{"compound": "Co7Al", "space_group": "#225", "method": "r2SCAN meta-GGA", "formation enthalpy [eV/atom]": -0.07}
{"compound": "AgAlGeSe4", "space_group": "#82", "method": "HSEsol", "formation enthalpy [eV/atom]": -0.57}
{"compound": "La3PtAu2As3", "space_group": "#187", "method": "r2SCAN meta-GGA", "formation enthalpy [eV/atom]": -1.25}
{"compound": "NbTeSeBr2", "space_group": "#12", "method": "r2SCAN+rVV10", "formation enthalpy [eV/atom]": -0.80}
{"compound": "MgMnSi", "space_group": "#129", "method": "r2SCAN+rVV10", "formation enthalpy [eV/atom]": -0.25}
{"compound": "TiVO4", "space_group": "P21", "method": "r2SCAN+rVV10", "formation enthalpy [eV/atom]": -3.01}
{"compound": "GaCrF6", "space_group": "#148", "method": "r2SCAN meta-GGA", "formation enthalpy [eV/atom]": -3.00}
{"compound": "Li2S3", "space_group": "Cmcm", "method": "r2SCAN+rVV10", "formation enthalpy [eV/atom]": -0.79}
{"compound": "seleninyl bromide", "space_group": "#2", "method": "HSE06+D3", "formation enthalpy [eV/atom]": -0.28, "observed": "SeOBr2 (phase not stated): formation enthalpy = -140 kJ/mol (298.15 K)"}
{"compound": "MnRhIr", "space_group": "#62", "method": "r2SCAN meta-GGA", "formation enthalpy [eV/atom]": -0.29}
{"compound": "Cs2LiNdF6", "space_group": "#225", "method": "DFT (PBE)", "formation enthalpy [eV/atom]": -3.25}
{"compound": "caesium periodate", "space_group": "#88", "method": "r2SCAN+rVV10", "formation enthalpy [eV/atom]": -0.80}
{"compound": "MnPtRh2Se6", "space_group": "#148", "method": "r2SCAN+rVV10", "formation enthalpy [eV/atom]": -0.55}
{"compound": "Na2ReCl6", "space_group": "#225", "method": "r2SCAN+rVV10", "formation enthalpy [eV/atom]": -1.41}
{"compound": "ordered Rb0.5K1.5Se", "space_group": "#132", "method": "HSE06 hybrid DFT", "formation enthalpy [eV/atom]": -1.19}
{"compound": "Ni2In-type SrF2", "space_group": "P63/mmc", "method": "r2SCAN0", "formation enthalpy [eV/atom]": -4.17, "observed": "SrF2 (Fm-3m): formation enthalpy = -1215 kJ/mol (298 K)"}
{"compound": "LiTi5Sb3", "space_group": "#193", "method": "r2SCAN meta-GGA", "formation enthalpy [eV/atom]": -0.48}
{"compound": "Mg(OH)Cl", "space_group": "P63mc", "method": "DFT (PBE)", "formation enthalpy [eV/atom]": -1.81, "observed": "Mg(OH)Cl (phase not stated): formation enthalpy = -799.6 kJ/mol (298 K)"}
{"compound": "Zn2GeS4", "space_group": "#121", "method": "r2SCAN meta-GGA", "formation enthalpy [eV/atom]": -0.73}
{"compound": "LaFe2Ni3", "space_group": "#191", "method": "r2SCAN meta-GGA", "formation enthalpy [eV/atom]": -0.13}
{"compound": "Cs7PdP2", "space_group": "#63", "method": "r2SCAN meta-GGA", "formation enthalpy [eV/atom]": -0.29}
{"compound": "Ca3La2Sb3As", "space_group": "#193", "method": "r2SCAN meta-GGA", "formation enthalpy [eV/atom]": -1.31}
{"compound": "FeSb2O6", "space_group": "#136", "method": "r2SCAN meta-GGA", "formation enthalpy [eV/atom]": -1.55}
{"compound": "Mg2SiS4", "space_group": "I-4", "method": "r2SCAN+rVV10", "formation enthalpy [eV/atom]": -1.24}